First-principles data

Ga-Zn-O in the amorphous phase (Ga:Zn at. ratio 1:5), O atom (of a hydroxyl; neighbours Zn at 2.04 Å (which has 4 O), Zn at 2.12 Å (5 O), Zn at 2.34 Å (4 O); H at 0.995 Å; 1.0 Å from the defect) at interstitial H (charge -1; as a hydroxyl; nearest metals Zn at 2.3 Å, Zn at 2.4 Å, Zn at 2.5 Å, Ga at 2.5 Å and Zn at 2.7 Å) by LAK ΔSCF on r²SCAN geometries (remark: a learned potential made the glass; metals trap two of the electrons, and in HSE06 such forms are almost never as stable as charge +1; includes a lasting rearrangement of the glass; without the cell's charged background, about 0.2 eV higher per unit of positive charge) → core-electron binding energy shift ΔCEBE of O 1s from the O mean in the defect-free film 0.68 eV
α-cristobalite SiO2(101) with single silanols (one OH per surface Si) at 4.9 per nm², reaction O-Mo(NtBu)2(NMe2)* + H2O → O-Mo(NtBu)(NHtBu)(NMe2)(OH)* (addition across a double bond; following O-H* + Mo(NtBu)2(NMe2)2 → O-Mo(NtBu)2(NMe2)* + HNMe2; the grafted Mo is bonded to one O of the surface), cell cross-section 1.63 nm² parallel to the surface by transition-state theory on ωB97M-V//r²SCAN+rVV10 (remark: not checked against measurements) → base-10 logarithm of the per-site rate (s⁻¹, per free site) of barrier crossing from the gas at 1 Torr and 100 °C 1.9, base-10 logarithm of the per-site rate (s⁻¹, per free site) of barrier crossing from the gas at 1 Torr and 200 °C 1.8, base-10 logarithm of the per-site rate (s⁻¹, per free site) of barrier crossing from the gas at 1 Torr and 300 °C 1.8, base-10 logarithm of the per-site rate (s⁻¹, per free site) of barrier crossing from the gas at 1 Torr and 400 °C 1.8, base-10 logarithm of the rate constant (s⁻¹) at 100 °C, with the adsorbed state as the initial state 4.9, base-10 logarithm of the rate constant (s⁻¹) at 200 °C, with the adsorbed state as the initial state 6.5
In-Ga-O in the amorphous phase (In:Ga at. ratio 1:1), O atom (bonded to 2 In and 1 Ga; 2.69 Å from the defect) at an O vacancy holding one H (charge -1; as H on metal; the missing O was bonded to 2 In and 1 Ga; nearest metals Ga at 1.9 Å, In at 2.3 Å, In at 2.5 Å, In at 3.6 Å and Ga at 3.7 Å) by HSE06 on r²SCAN geometries (remark: such values missed their lab check; a learned potential made the glass; it may ionize in a larger cell; metals trap two of the electrons, and in HSE06 such forms are almost never as stable as charge +1) → C_Q (e²qQ/h) of ¹⁷O 6.29 MHz
In-Ga-Zn oxide (amorphous, 1:3:6 metal atomic ratio), Zn atom (bonded to 4 O at 1.91 to 2.01 Å), pristine structure from quench run 6 by r²SCAN with semicore states (remark: such values missed their lab check; a learned potential made the glass) → C_Q(⁶⁷Zn) 13.9 MHz
bixbyite Y2O3, Al–Hf complex (Al(Y)–Hf(Y)), charge -1, on the Y site with 6 O at 2.25 to 2.33 Å and the Y site with 6 O at 2.28 Å, atom: O with 1 Hf at 1.97 Å and 2 Y at 2.20 to 2.29 Å, 2.0 Å from the defect by r²SCAN ΔSCF (remark: such values missed their lab check) → O 1s core-level shift relative to the perfect crystal -0.73 eV, initial-state contribution to the O 1s core-level shift relative to the perfect crystal -0.58 eV, screening contribution to the O 1s binding-energy shift with respect to the pristine crystal -0.15 eV
In-Ga-Zn oxide (amorphous, 1:2:1 metal atomic ratio), O atom (neighbours Ga at 1.82 Å (which has 4 O), Zn at 1.97 Å (4 O), In at 2.05 Å (5 O)), non-defective cell, melt-quench realization 6, spectrum broadened by 1 eV, photon energies calibrated using the experimental ZnO peak by r²SCAN with half a core hole (remark: not checked against measurements; a learned potential made the glass) → σ_peak (O K-edge absorption, 1st of 2 peaks) 1.10 Mb, X-ray absorption cross-section σ at the 2nd of 2 O K-edge peaks 0.86 Mb
H elimination from adsorbed SiHBr to adsorbed SiBr on Si-terminated ZrSi2(021) (lattice axes c < a < b) by optB88-vdW//rev-vdW-DF2 (remark: the same calculation in rev-vdW-DF2 missed its lab check) → activation barrier relative to the adsorbed reactant 0.35 eV
gaseous Zr(OtBu)2, name: bis(tert-butoxo)zirconium by binary-encounter-Bethe (BEB) theory on G0W0 levels//ωB97X-D3(BJ) (remark: not checked against measurements; spin-contaminated) → total electron ionization cross section at 50 eV 31.6 Å², total electron ionization cross section at 70 eV 33.1 Å², total electron ionization cross section at 100 eV 32.0 Å², total electron ionization cross section at 200 eV 25.3 Å², total electron ionization cross section at 500 eV 14.8 Å², total electron ionization cross section at 1000 eV 8.97 Å²
In-Ga-O in the amorphous phase (In:Ga at. ratio 2:1), In atom (bonded to 6 O; 3.17 Å from the defect) at interstitial H (charge -1; as H on metal; nearest metals In at 1.9 Å, In at 2.3 Å, Ga at 3.0 Å, Ga at 3.1 Å and In at 3.2 Å) by LAK on r²SCAN geometries (remark: such values missed their lab check, which had only other elements; a learned potential made the glass; usually not the lowest form at this charge) → nuclear quadrupole interaction constant C_Q(¹¹⁵In) 203 MHz
non-crystalline GeS2, reaction Ge-S + NH3 → Ge-NH2 + H-S of one molecule with one Ge-S bond, typical-bond average, N = 3 by r²SCAN+rVV10 (remark: barely checked against measurements; a learned potential made the glass; probably about 0.2 eV too low, to judge by coupled cluster on molecules; at some sites a higher saddle may lie on the way) → saddle-point energy (isolated molecule + pristine glass taken as zero) 1.01 eV
ZnSe, N–vacancy complex (N(Se)–V(Se)), ground-state structure at each charge state q by HSE06 hybrid DFT (remark: not checked against measurements) → trap level Et − Ev (+1/−1) 1.85 eV, pressure coefficient of ε(+1/-1) − EV -135 meV/GPa, pressure coefficient of EC − ε(+1/-1) 207 meV/GPa
V_O near the a-ZrO2/a-SiO2 interface, z = 2.0 Å into a-ZrO2 (z = 0 at interface 2), bonding neighbors: 3 Zr by HSE06 hybrid DFT (remark: one site in one model; a metastable level; the glass itself may hold the carrier; not converged with the cell's size; a lower structure may be missing; this method missed its lab check; includes rebonding) → charge transition level above the a-ZrO2 VBM for +1 → +2, at the fixed geometry of the initial charge state 2.96 eV, reorganisation energy released in charge state +2 after vertical charge transition from +1 2.05 eV, configuration-coordinate difference ΔQ between the +2 and +1 charge states 8.6 amu^½ Å
N_O + H near the interface of amorphous Al2O3 on amorphous InGaZn4O7, a-InGaZn4O7 side of interface 1, d = 2.2 Å by HSE06 hybrid DFT (remark: one site in one model; the passivant doesn't stay bonded at the defect; its depth differs with its charge; this method missed its lab check) → isotropic N-14 hyperfine coupling constant of the atom with the largest spin density, charge state +5 48.3 MHz
reaction IrCp(CO)2* + O* → Ir(cyclo[CCHCHCHCH])(CO)2* + OH* on Ir(100) by harmonic transition-state theory on r²SCAN+rVV10//rev-vdW-DF2 (remark: the same calculation in rev-vdW-DF2 missed its lab check on barriers; an adsorbate's ring lies on the surface, and has nearly left its metal) → 200 °C forward rate constant per site at unit coverages, log10(k/s⁻¹) -0.2, 300 °C forward rate constant per site at unit coverages, log10(k/s⁻¹) 2.1, 400 °C forward rate constant per site at unit coverages, log10(k/s⁻¹) 3.7, log10 kb (s⁻¹ per site, unit coverages) at 300 °C -4.8
cubic dysprosium oxide, Dy-site Rh, Wyckoff 8a site, 6-fold coordinated by O, mean neighbour distance 2.28 Å by HSE06 hybrid DFT (remark: a charge may not be stable) → lowest stable charge state -4 e
β-Ga2O3, In–S complex (In(Ga)–S(O)), charge: +1 e, spin: 1/2, sites: O (CN = 3, mean d(O–Ga) = 1.91 Å) and Ga (CN = 6, mean d(Ga–O) = 2.00 Å), approx. symmetry: C1 by HSE06 hybrid DFT (remark: this charge is never the stable one) → spin population summed over all Ga atoms 0.00 electrons, spin population summed over all In atoms 0.04 electrons, spin population summed over all O atoms 0.49 electrons, spin population summed over all S atoms 0.47 electrons